When AlIn4AsSb4 in R3m, no. 160 is calculated with hybrid DFT (HSE06), the calculated energy band gap is 0.17 eV.